Crystal  Space group  System  Theory  Result
spinel HgCr2S4  -  -  r²SCAN shifted to the HSE06 gap  direct absorption at 589 nm 1.9 per μm; efficiency of an ideal solar cell 0.5 μm thick by direct absorption 22.7 %
Fe4Rh5Pt  P4/mmm  -  r2SCAN  mean Bader basin volume (Fe) 10.1 Å³; mean Bader basin volume (Rh) 15.9 Å³; mean Bader basin volume (Pt) 17.6 Å³
Pd2Si3  P63/mmc  -  r2SCAN  interband ε2 (0.5 eV) 35; interband ε2 (0.75 eV) 28; interband ε2 (1 eV) 18; interband ε2 (1.25 eV) 11; interband ε2 (1.5 eV) 8.9; interband ε2 (2 eV) 14
MoCoNi3  Cm  -  r2SCAN  field gradient Vzz (Mo) -3.67 ×10²¹ V/m²; field gradient's asymmetry (Mo) 0.16; quadrupole coupling size (Mo) 1.95 MHz; highest NQR line (Mo) 0.583 MHz; field gradient Vzz (Co) 2.16 ×10²¹ V/m²; field gradient's asymmetry (Co) 0.18
MgAg5Sn  C2/c  -  r2SCAN  electrons per atom (filled shells, Ag 4d) 9.9; band centre from the Fermi level (filled shells, Ag 4d) -5.07 eV; electrons per atom (filled shells, Sn 5s) 1.7; band centre from the Fermi level (filled shells, Sn 5s) -7.43 eV; electrons per atom (filled shells, Sn 5p) 3.3; band centre from the Fermi level (filled shells, Sn 5p) -3.16 eV
K9O2Br3F  P-3m1  -  r²SCAN+rVV10  plasma frequency 1.97 eV; rms Fermi velocity 6.08 ×10⁵ m/s; resistivity times mean free path 77.2 ×10⁻¹⁶ Ω m²; lowest plasma frequency 1.73 eV; highest plasma frequency 2.08 eV; resistivity times mean free path along best axis 69.7 ×10⁻¹⁶ Ω m²
In3Sn2  R-3m  -  r2SCAN  mean Bader charge (In) 0.03 e; mean Bader charge (Sn) -0.04 e
RbNb(AsO4)2  C2/m  -  r2SCAN  electrons per atom (filled shells, As 4p) 1.2; band centre from the valence band top (filled shells, As 4p) -4.47 eV; electrons per atom (filled shells, O 2p) 4.9; band centre from the valence band top (filled shells, O 2p) -2.28 eV
Mg3IrPd2Ga3  P-62m  -  r2SCAN  mean Bader charge (Mg) 1.60 e; mean Bader charge (Ir) -1.68 e; mean Bader charge (Pd) -1.58 e; mean Bader charge (Ga) 0.02 e
YNi2Sn2  C2/m  -  r2SCAN  states at the Fermi level per eV per atom of its element (Y 4d) 0.73; states at the Fermi level per eV per atom of its element (Ni 3d) 0.67; states at the Fermi level per eV per atom of its element (Sn 5s) 0.045; states at the Fermi level per eV per atom of its element (Sn 5p) 0.41
C21H15NS2  P-1  -  r²SCAN+rVV10 shifted to the HSE06 gap  calculated onset above band gap 0.10 eV; onset of direct absorption at 10 per μm 2.93 eV; direct absorption at 589 nm 0.00 per μm; efficiency of an ideal solar cell 0.5 μm thick by direct absorption 6.6 %
CdSb2  I4122  Sb-121 Mossbauer data  r²SCAN+rVV10  isomer shift against InSb (Sb) -1.07 mm/s; quadrupole coupling (Sb) 8.44 mm/s; field gradient Vzz (Sb) -19.2 ×10²¹ V/m²; field gradient's asymmetry (Sb) 0.86
Ca2Ir2Al  C2/c  -  r2SCAN  electrons per atom (filled shells, Ir 5d) 8.5; band centre from the Fermi level (filled shells, Ir 5d) -2.21 eV; electrons per atom (filled shells, Al 3p) 2.3; band centre from the Fermi level (filled shells, Al 3p) -2.93 eV
TiVRuAl  F-43m  -  r2SCAN  absorption of a small sphere in water (400 to 700 nm) 6.6 μm²/μm³; absorption of a small sphere in water (700 to 1350 nm) 3.1 μm²/μm³
NaCrU2O8  Cmmm  -  r²SCAN+U  site moments (Cr) 2.45 μB; site moments (U) 0.04 μB
LiCd2GaO4  I-4  -  r²SCAN shifted to the HSE06 gap  refractive index at 589 nm (across c) 2.05; refractive index at 589 nm (along c) 2.04
RbK3Np2Te6  C2/m  -  HSE06  calculated band gap 1.0 eV
PaPu4O10  I4/m  -  r²SCAN+U  volume 13 Å³/atom
C10H10N2O4  P21/c  -  r²SCAN+rVV10  elastic constant (C11) 36.2 GPa; elastic constant (C12) 4.4 GPa; elastic constant (C13) 6.0 GPa; elastic constant (C22) 14.9 GPa; elastic constant (C23) 11.3 GPa; elastic constant (C33) 17.1 GPa
Ni2Pt3Ga3  P63/mcm  -  r2SCAN  calculated band gap 0.0 eV
RbFe(SeO3)(SeO4)  R-3m  -  r²SCAN+U  mean Bader basin volume (Rb) 26.9 Å³; mean Bader basin volume (Fe) 7.6 Å³; mean Bader basin volume (Se) 11.6 Å³; mean Bader basin volume (O) 16.3 Å³
Ba3Y2MoO9  P-3m1  -  HSE06  calculated band gap 3.2 eV
CuGa2Te4  P-42m  -  r²SCAN+rVV10  mean interband ε2 from 800 to 2500 nm 3.8
Ca2LaCu2Zn2Si4  Immm  -  r2SCAN  reflectance (450 nm) 51 %; reflectance (550 nm) 42 %; reflectance (633 nm) 42 %; reflectance (650 nm) 43 %